(2×2)-O/Ru(0001) (0.25 ML, hcp hollow), F atom (bonded to C) of intact adsorbed CF, coverage 0.99 per nm² | r²SCAN ΔSCF on r²SCAN+rVV10 geometries (remark: not checked against measurements; at best metastable, as a reacted form is lower) | F 1s BE shift (after adding the work function of the surface without adsorbates, reference: F attached to H in HF vapor) -3.40 eV | F 1s BE shift, initial-state part (adsorbate-free surface WF added, reference: F bonded to H in gas-phase HF) 1.74 eV | electronic relaxation part of the work-function-corrected fluorine 1s XPS shift vs. F attached to H in HF vapour (Φ of the adsorbate-free surface added) -5.14 eV
clean Pt(111), F atom (bonded to C; one of 6 alike) of intact adsorbed hexafluoroacetylacetone (enol), coverage 0.94 per nm² | RPBE ΔSCF on r²SCAN+rVV10 geometries (remark: not checked against measurements) | core-level F 1s binding-energy shift (relative to F bonded to C in gaseous Hhfac, a mean over 6 such atoms, after adding the adsorbate-free surface's work function) -1.95 eV
fluorinated monoclinic HfO2(001) surface with 7.6 bridging F atoms per nm², F atom (bonded to C; one of 3 alike) of intact adsorbed CF4, coverage 0.95 per nm² | PBEsol ΔSCF on r²SCAN+rVV10 geometries (remark: not checked against measurements; one of several forms of this termination; the surface is metastable, as it has a lower form) | ΔBE(F 1s) vs. F bonded to C in CF4(g) -0.33 eV